DFT results

formula, symmetry, case, theory, remark, defect formation energy [eV]
hafnium zirconium titanium nitride HfZr₂TiN₄, "P3m1, #156", "neutral N-site vacancy (VN) (next to 3 Hf and 3 Zr), 32-atom supercell, referenced to the pure elements", r²SCAN+rVV10, -, 3.95
indium(III) phosphate (InPO₄), "I4₁/amd, #141", "neutral P-site vacancy (VP), 36-atom supercell, referenced to the pure elements", r²SCAN+D3(BJ)-ATM, doubtful: it includes the strain energy of another functional's geometry, 13.02
PtIn6, P4/mmm, "neutral In vacancy (site 1 of 3), 28-atom cell, Pt-rich", PET-OMat-S (machine-learned potential), doubtful: it relaxed to a cell whose proportions differ from the given one's by over 8%, -0.24
Sr₂In₃ intermetallic, "Fdd2, #43", "neutral Sr-site vacancy (VSr), 30-atom cell, In-rich growth conditions", optB88-vdW, doubtful: it includes the strain energy of another functional's geometry, 1.24
Co₅Ga₃ intermetallic, "Cmmm, #65", "neutral Ga-site vacancy (VGa) (14-fold site), 32-atom cell, Co-rich growth conditions", r2SCAN, -, 2.23
ZrPt₆Ag intermetallic, "P4/mmm, #123", "neutral Pt antisite on the Ag site (PtAg), 32-atom supercell, referenced to the pure elements", PBEsol, -, 0.01
Mg₂YPd₄Sn intermetallic, "R3̄m, #166", "neutral Y-site vacancy (VY), 32-atom supercell, referenced to the pure elements", PBEsol, -, 3.11
In₇GaTe₃Se₅, "P3m1, #156", "neutral In-site vacancy (VIn) (site 1 of 7), 48-atom supercell, referenced to the pure elements", r²SCAN+D3(BJ), -, 3.25
scandium vanadium fluoride ScVF₆, "Fm3̄m, #225", "neutral F-site vacancy (v_F), 32-atom supercell, referenced to the pure elements", r2SCAN, "doubtful: the run may have ended in a false, metastable or unconverged electronic or spin state", 4.48
strontium scandium niobium oxide Sr₂ScNbO₆, "C2/m, #12", "neutral Sr-site vacancy (VSr), 30-atom supercell, referenced to the pure elements", HSE06, doubtful: it includes the strain energy of another functional's geometry, 10.08
francium cadmium selenide Fr₂CdSe₂, "Ibam, #72", "neutral Se-site vacancy (VSe), 30-atom supercell, referenced to the pure elements", r²SCAN+D3(BJ)-ATM, doubtful: it includes the strain energy of another functional's geometry, 3.16
Hg₄ZnSe₂Te₃, "Cm, #8", "neutral Hg-site vacancy (VHg) (site 2 of 4), 30-atom supercell, referenced to the pure elements", r²SCAN+D4, -, 1.11